Simulation summary

compound & space group & method & remark & mixing energy relative to Cd₂Sn₂As₃Sb and Zn₂Sn₂As₃Sb in the C2 structure [meV atom⁻¹] \\
\hline
ZnCd3Sn4As6Sb2 & P1 & PBEsol+D3 & doubtful: it includes the strain energy of another functional's geometry & 3.910 \\
triclinic Zn₃CdSn₄As₆Sb₂ & P1 & r2SCAN meta-GGA & - & 6.297 \\